Simulation summary

Formula	Symmetry	measured	Functional	Result
Y4Sb2S3	P-6m2	-	SevenNet-l3i5 (machine-learned potential)	elastic constant C44 31.11 GPa; highest zone-centre vibration of the computed cell 319.7 cm⁻¹; Poisson's ratio (Hill average) 0.367; longitudinal speed of sound in a polycrystal 4.112 km/s; transverse speed of sound in a polycrystal 1.882 km/s; elastic Debye temperature 208.2 K
Cu5 W1	No. 182	-	PET-OMat-S (machine-learned potential)	elastic constant C44 28.97 GPa; Poisson's ratio (Hill average) 0.371; longitudinal speed of sound in a polycrystal 4.540 km/s; transverse speed of sound in a polycrystal 2.056 km/s; elastic Debye temperature 295.9 K
C1 Ge3	No. 156	-	PET-OMAD-S (machine-learned potential)	elastic constant C44 41.12 GPa
Co1 Cu1 Pt1	No. 156	-	MACE-MPA-0 (machine-learned potential)	elastic constant C44 58.55 GPa; Poisson's ratio (Hill average) 0.324; longitudinal speed of sound in a polycrystal 4.610 km/s; transverse speed of sound in a polycrystal 2.353 km/s; elastic Debye temperature 331.7 K
Nb1 Ru5 Ti4	No. 83	-	DFT-PBEsol	elastic constant C44 94.08 GPa
Ga1 In1 Te4 Zn1	No. 82	-	PET-OMAD-S (machine-learned potential)	elastic constant C44 22.07 GPa; highest zone-centre vibration of the computed cell 207.1 cm⁻¹; energy of mixing from ZnIn2Te4 and ZnGa2Te4 in the I-4 structure 0.115 meV/atom; Poisson's ratio (Hill average) 0.270; longitudinal speed of sound in a polycrystal 3.249 km/s; transverse speed of sound in a polycrystal 1.825 km/s
N2 Si1 Zn1	No. 160	-	SevenNet-l3i5 (machine-learned potential)	elastic constant C44 69.44 GPa
ordered Hf0.5Zr0.5GeO4	No. 82	-	SevenNet-0 (machine-learned potential)	elastic constant C44 66.28 GPa; highest zone-centre vibration of the computed cell 724.9 cm⁻¹; Poisson's ratio (Hill average) 0.331; longitudinal speed of sound in a polycrystal 6.689 km/s; transverse speed of sound in a polycrystal 3.365 km/s; elastic Debye temperature 510.1 K
chalcopyrite CuAlSe2	-	-	PET-OMAD-S (machine-learned potential)	elastic constant C44 38.20 GPa; Poisson's ratio (Hill average) 0.331; longitudinal speed of sound in a polycrystal 4.676 km/s; transverse speed of sound in a polycrystal 2.350 km/s; elastic Debye temperature 283.1 K
Fe2CoNi	I-4m2	-	MEAM (force field)	elastic constant C44 100.4 GPa; Poisson's ratio (Hill average) 0.347
Ga1 In2 Te3	No. 164	-	MACE-MPA-0 (machine-learned potential)	elastic constant C44 21.00 GPa; Poisson's ratio (Hill average) 0.298
Al1 O3 Sc1	No. 155	Al1 O3 Sc1 (perovskite, Pnma): longitudinal speed of sound = 10.08 km/s (isotropic aggregate value), transverse speed of sound = 5.72 km/s (isotropic aggregate value)	SevenNet-l3i5 (machine-learned potential)	elastic constant C44 90.80 GPa; Poisson's ratio (Hill average) 0.290; longitudinal speed of sound in a polycrystal 9.167 km/s; transverse speed of sound in a polycrystal 4.989 km/s; elastic Debye temperature 760.6 K
InGaS3	R32	-	SevenNet-l3i5 (machine-learned potential)	elastic constant C44 10.29 GPa
As1 In3 P1 Sb1	No. 156	-	PET-MAD-S 1.6+D3(BJ) (machine-learned potential)	elastic constant C44 21.75 GPa; Poisson's ratio (Hill average) 0.310; Vickers hardness (empirical estimate) 3.614 GPa; longitudinal speed of sound in a polycrystal 3.996 km/s; transverse speed of sound in a polycrystal 2.096 km/s; elastic Debye temperature 227.0 K
ordered NaZnAs0.5Sb0.5	No. 99	-	SevenNet-0 (machine-learned potential)	elastic constant C44 11.55 GPa
Cu1 Ir1 Lu4 Zn2	No. 166	-	SevenNet-l3i5 (machine-learned potential)	elastic constant C44 22.88 GPa; Poisson's ratio (Hill average) 0.363; longitudinal speed of sound in a polycrystal 3.236 km/s; transverse speed of sound in a polycrystal 1.500 km/s; elastic Debye temperature 184.8 K
ordered BaHf0.5Zr0.5O3	No. 123	-	PBE+D3(BJ)	elastic constant C44 88.10 GPa
Ga1 Mo1 Si1	No. 153	-	PET-OMAD-S (machine-learned potential)	elastic constant C44 101.6 GPa
TaV2Nb3N6	P-62m	-	PET-OMAD-S (machine-learned potential)	elastic constant C44 196.8 GPa; Poisson's ratio (Hill average) 0.226; longitudinal speed of sound in a polycrystal 8.013 km/s; transverse speed of sound in a polycrystal 4.766 km/s; elastic Debye temperature 730.2 K
Si2 Ti1 W1	No. 187	-	PET-OMAD-S (machine-learned potential)	elastic constant C44 169.5 GPa; Poisson's ratio (Hill average) 0.318; longitudinal speed of sound in a polycrystal 5.762 km/s; transverse speed of sound in a polycrystal 2.979 km/s; elastic Debye temperature 406.1 K
Co1 Cu1	No. 194	-	MEAM (force field)	elastic constant C44 51.15 GPa
Cr1 Mn1 Te2	No. 123	-	PET-OMat-S (machine-learned potential)	elastic constant C44 19.00 GPa; Poisson's ratio (Hill average) 0.278; longitudinal speed of sound in a polycrystal 3.703 km/s; transverse speed of sound in a polycrystal 2.055 km/s; elastic Debye temperature 237.5 K
ordered AlAs0.5Sb0.5	No. 8	-	MACE-MPA-0+D3(BJ) (machine-learned potential)	elastic constant C44 25.16 GPa
Ge2 Si4 W3	No. 139	-	PET-OMat-S (machine-learned potential)	elastic constant C44 149.0 GPa; Poisson's ratio (Hill average) 0.209